## a Si dangling bond (backed by three C) near the interface of SiO2 on 4H-SiC(1-100), 0.3 Å into the 4H-SiC from interface 1
HSE06 results
remark: one site in one model; this method failed its lab check
Fermi level above the 4H-SiC VBM at which charge states +1 and 0 have equal formation energy: 1.57 eV
energy of the 4H-SiC CBM above the +1/0 transition level: 1.56 eV
Fermi level above the amorphous SiO2 VBM at which charge states +1 and 0 have equal formation energy: 3.72 eV
trap depth below the conduction band of amorphous SiO2, +1/0 transition: 3.75 eV
Fermi level above the 4H-SiC VBM at which charge states 0 and -1 have equal formation energy: 2.95 eV
energy of the 4H-SiC CBM above the 0/-1 transition level: 0.18 eV